First-principles data

Compound & Space group & Method & Result \\
\hline
LaMgSn & Pnma & r2SCAN & states at Fermi level with spin-orbit coupling 0.42 per eV per atom \\
HfTiMoCo & F-43m & r2SCAN & states at Fermi level with spin-orbit coupling 0.69 per eV per atom \\
Bi2PPt6 & C2/m & r2SCAN & states at Fermi level with spin-orbit coupling 0.69 per eV per atom \\
Pd6TaW & Pmm2 & r2SCAN & states at Fermi level with spin-orbit coupling 0.52 per eV per atom \\
Ni5SiBi & P4/mmm & r2SCAN & states at Fermi level with spin-orbit coupling 0.50 per eV per atom \\
As2PdSb & C2/m & r2SCAN & states at Fermi level with spin-orbit coupling 0.34 per eV per atom \\
Fe2Pd9Sb & P4/mmm & r2SCAN & states at Fermi level with spin-orbit coupling 0.56 per eV per atom \\
AmCl6CuRb2 & C2/m & r2SCAN+rVV10 & states at Fermi level with spin-orbit coupling 0.39 per eV per atom \\
CoSbSc & P6_3mc & r2SCAN & states at Fermi level with spin-orbit coupling 0.40 per eV per atom \\
CoHfMgPt & F-43m & r2SCAN & states at Fermi level with spin-orbit coupling 0.31 per eV per atom; cohesive energy with spin-orbit coupling 5.06 eV/atom \\
BaO8Ta5 & P4/m & r2SCAN & states at Fermi level with spin-orbit coupling 0.12 per eV per atom \\
La2Ge2Te & R-3m & r2SCAN+rVV10 & states at Fermi level with spin-orbit coupling 0.40 per eV per atom \\